tetragonal ordered Mg$_{0.25}$Zn$_{0.75}$Zr in P4/mmm; r2SCAN; ω$_{p}$: 2.07 eV; square root of the mean-square Fermi velocity: 3.73 ×10⁵ m/s; ρ$_{0λ}$ product: 44.6 ×10⁻¹⁶ Ω m²; min. plasma freq.: 2.06 eV; largest principal plasma frequency: 2.08 eV; ρ$_{0λ}$ along the best axis: 44.1 ×10⁻¹⁶ Ω m²
monoclinic Ni$_{4}$Ca$_{5}$ in C2/m; r2SCAN; ω$_{p}$: 2.80 eV; square root of the mean-square Fermi velocity: 3.68 ×10⁵ m/s; ρ$_{0λ}$ product: 25.3 ×10⁻¹⁶ Ω m²; min. plasma freq.: 2.44 eV; largest principal plasma frequency: 3.23 eV; ρ$_{0λ}$ along the best axis: 18.4 ×10⁻¹⁶ Ω m²
Sr5LaMg6 in Immm; r2SCAN; ω$_{p}$: 2.75 eV; square root of the mean-square Fermi velocity: 3.27 ×10⁵ m/s; ρ$_{0λ}$ product: 23.5 ×10⁻¹⁶ Ω m²; min. plasma freq.: 2.45 eV; largest principal plasma frequency: 2.94 eV; ρ$_{0λ}$ along the best axis: 20.9 ×10⁻¹⁶ Ω m²
tetragonal CoGeON in P4/mmm; r2SCAN; ω$_{p}$: 5.05 eV; square root of the mean-square Fermi velocity: 6.85 ×10⁵ m/s; ρ$_{0λ}$ product: 15.1 ×10⁻¹⁶ Ω m²; min. plasma freq.: 2.97 eV; largest principal plasma frequency: 5.81 eV; ρ$_{0λ}$ along the best axis: 11.3 ×10⁻¹⁶ Ω m²
Y3Co2Pd in P4/mmm; r2SCAN; ω$_{p}$: 4.44 eV; square root of the mean-square Fermi velocity: 6.26 ×10⁵ m/s; ρ$_{0λ}$ product: 16.5 ×10⁻¹⁶ Ω m²; min. plasma freq.: 4.20 eV; largest principal plasma frequency: 4.55 eV; ρ$_{0λ}$ along the best axis: 15.0 ×10⁻¹⁶ Ω m²
monoclinic Al$_{2}$Zn$_{4}$Ca$_{3}$ in C2/m; r2SCAN; ω$_{p}$: 4.23 eV; square root of the mean-square Fermi velocity: 5.94 ×10⁵ m/s; ρ$_{0λ}$ product: 17.5 ×10⁻¹⁶ Ω m²; min. plasma freq.: 3.60 eV; largest principal plasma frequency: 4.72 eV; ρ$_{0λ}$ along the best axis: 14.1 ×10⁻¹⁶ Ω m²
orthorhombic Al$_{2}$NiHf in Cmcm; r2SCAN; ω$_{p}$: 3.61 eV; square root of the mean-square Fermi velocity: 4.78 ×10⁵ m/s; ρ$_{0λ}$ product: 18.9 ×10⁻¹⁶ Ω m²; min. plasma freq.: 3.27 eV; largest principal plasma frequency: 4.07 eV; ρ$_{0λ}$ along the best axis: 15.3 ×10⁻¹⁶ Ω m²
LaCu2InSn in P4/nmm; r2SCAN; ω$_{p}$: 4.75 eV; square root of the mean-square Fermi velocity: 6.61 ×10⁵ m/s; ρ$_{0λ}$ product: 15.8 ×10⁻¹⁶ Ω m²; min. plasma freq.: 4.09 eV; largest principal plasma frequency: 5.05 eV; ρ$_{0λ}$ along the best axis: 14.0 ×10⁻¹⁶ Ω m²
orthorhombic SnGaInCa in Pmmm; r2SCAN; ω$_{p}$: 7.21 eV; square root of the mean-square Fermi velocity: 11.1 ×10⁵ m/s; ρ$_{0λ}$ product: 11.0 ×10⁻¹⁶ Ω m²; min. plasma freq.: 6.32 eV; largest principal plasma frequency: 7.95 eV; ρ$_{0λ}$ along the best axis: 9.26 ×10⁻¹⁶ Ω m²
G-phase Al$_{16}$Ni$_{7}$Zr$_{6}$; r2SCAN; ω$_{p}$: 2.37 eV; square root of the mean-square Fermi velocity: 2.68 ×10⁵ m/s; ρ$_{0λ}$ product: 28.3 ×10⁻¹⁶ Ω m²
monoclinic Pd$_{4}$ZrHf$_{2}$As$_{4}$ in Pm; r2SCAN; ω$_{p}$: 0.92 eV; square root of the mean-square Fermi velocity: 2.56 ×10⁵ m/s; ρ$_{0λ}$ product: 162 ×10⁻¹⁶ Ω m²; min. plasma freq.: 0.68 eV; largest principal plasma frequency: 1.06 eV; ρ$_{0λ}$ along the best axis: 108 ×10⁻¹⁶ Ω m²
BaMnCuAs2 in I-4m2; r2SCAN; ω$_{p}$: 3.03 eV; square root of the mean-square Fermi velocity: 5.59 ×10⁵ m/s; ρ$_{0λ}$ product: 30.7 ×10⁻¹⁶ Ω m²; min. plasma freq.: 2.45 eV; largest principal plasma frequency: 3.28 eV; ρ$_{0λ}$ along the best axis: 26.0 ×10⁻¹⁶ Ω m²
orthorhombic CuPt$_{2}$Sc in Pmmm; r2SCAN; ω$_{p}$: 5.09 eV; square root of the mean-square Fermi velocity: 7.41 ×10⁵ m/s; ρ$_{0λ}$ product: 15.4 ×10⁻¹⁶ Ω m²; min. plasma freq.: 4.43 eV; largest principal plasma frequency: 5.57 eV; ρ$_{0λ}$ along the best axis: 13.2 ×10⁻¹⁶ Ω m²
monoclinic In$_{3}$Pd$_{2}$Ca$_{2}$ in C2/m; r2SCAN; ω$_{p}$: 4.07 eV; square root of the mean-square Fermi velocity: 6.37 ×10⁵ m/s; ρ$_{0λ}$ product: 20.8 ×10⁻¹⁶ Ω m²; min. plasma freq.: 3.36 eV; largest principal plasma frequency: 4.68 eV; ρ$_{0λ}$ along the best axis: 17.2 ×10⁻¹⁶ Ω m²
Sc5Ge2Bi2 in Cmce; r2SCAN; ω$_{p}$: 1.56 eV; square root of the mean-square Fermi velocity: 1.80 ×10⁵ m/s; ρ$_{0λ}$ product: 38.2 ×10⁻¹⁶ Ω m²; min. plasma freq.: 0.97 eV; largest principal plasma frequency: 1.80 eV; ρ$_{0λ}$ along the best axis: 29.0 ×10⁻¹⁶ Ω m²
tetragonal Al$_{2}$AuPtCa in P4/nmm; r2SCAN; ω$_{p}$: 5.13 eV; square root of the mean-square Fermi velocity: 6.07 ×10⁵ m/s; ρ$_{0λ}$ product: 12.2 ×10⁻¹⁶ Ω m²; min. plasma freq.: 3.99 eV; largest principal plasma frequency: 5.61 eV; ρ$_{0λ}$ along the best axis: 10.1 ×10⁻¹⁶ Ω m²